Simulation summary

Crystal & Symmetry & System & Functional & Cohesive stress at a rigid separation of 0.15 Å [GPa] & Cohesive stress at a rigid separation of 0.3 Å [GPa] & Cohesive stress at a rigid separation of 0.45 Å [GPa] & Cohesive stress at a rigid separation of 0.6 Å [GPa] & Cohesive stress at a rigid separation of 0.8 Å [GPa] & Cohesive stress at a rigid separation of 1.05 Å [GPa] \\
\hline
silicon(IV) oxide & #136 & mode I cleavage on (100), rutile structure, cleaved between atomic layers 0.47 Å apart, both surfaces O-terminated & r2SCAN & 28.1 & 40.8 & 43.5 & 40.6 & 32.8 & 22.3 \\